Calculated properties

* amorphous InGaZnO4 of low density (5.24 g/cm³), In atom (with a share of the trapped electrons; neighbours O at 2.06, 2.14 and 2.17 Å; nearest metal In at 2.84 Å; 1.57 Å from the defect) at an O vacancy holding one H (charge -1; as H on metal; the missing O was bonded to 2 In and 1 Zn; nearest metals In at 1.6 Å, In at 1.8 Å, Zn at 2.2 Å, Zn at 2.6 Å and In at 3.4 Å): r2SCAN meta-GGA (remark: a learned potential made the glass; metals trap two of the electrons, and in HSE06 such forms are almost never as stable as charge +1) gain of s electrons in the atom's sphere (relative to the same atom without the defect) 0.14